Calculated properties

LDA run on Zr₂HfN₃ [No. 139] finished: density of states within about 0.2 eV of the Fermi level = 0.318 states/eV per atom
LDA run on NiCuAl [I4mm] finished: density of states within about 0.2 eV of the Fermi level = 0.439 states/eV per atom, mean Fermi velocity = 6.715 10⁵ m/s
LDA run on TiHfGe₂ (010) surface [No. 38], 3.8 Å film finished: density of states within about 0.2 eV of the Fermi level = 1.243 states/eV per atom
optB88-vdW run on CrWNb₂N₂ (110) surface [No. 99], 8.7 Å film (remark: doubtful) finished: density of states within about 0.2 eV of the Fermi level = 0.474 states/eV per atom